Computed values

With HSE06-D3(BJ)//r2SCAN+rVV10, we obtain for the reaction O-SiMe2Cl* + H2O → O-SiMe2(OH)* + HCl (co-reactant's ligand exchange; following O-H* + SiMe2Cl2 → O-SiMe2Cl* + HCl; the grafted Si is bonded to one O of the surface) on amorphous SiO2 with a surface OH density of 4.1 nm⁻² (1.45 nm² cell) (remark: r2SCAN+rVV10 missed its lab check on barriers; one patch of a glass that a learned potential made) an activation barrier (from the adsorbed state) of 1.00 eV, a transition-state energy (relative to the separated reactants) of 0.51 eV and a reverse barrier (from the adsorbed products) of 0.92 eV.
Calculations on the etch step (*Ge)SiHF2 → *GeH + SiF2(g) (SiF2 leaving) on Ge(111) with a single hydrogen atom chemisorbed on each first-layer germanium atom (1.25 nm² cell) with RPBE//r2SCAN+rVV10 (remark: r2SCAN+rVV10 missed its lab check on barriers) yield an activation barrier of 2.27 eV.